{"formula": "strontium hydride iodide", "sg": "P4/nmm", "xc": "diffusion Monte Carlo on cohesion (with LDA's fixed nodes, against r²SCAN)", "change in cohesive energy on going from DFT to diffusion QMC [eV per atom]": 0.05}
{"formula": "alpha-beryllium sulfate", "xc": "diffusion Monte Carlo on cohesion (with LDA's fixed nodes, against r²SCAN+rVV10)", "change in cohesive energy on going from DFT to diffusion QMC [eV per atom]": -0.20}